Simulation summary

ZrSe2 (zirconium(IV) selenide) (P6_3/mmc)
functional: PBE+D3(BJ)
energy difference ΔE with respect to the Pca21 phase: 50.04 meV/atom

Sc2Se3 (Pnma), -1% biaxial strain in the (100) plane
functional: PET-OMat-S (machine-learned potential)
volume: 21.2 A^3/atom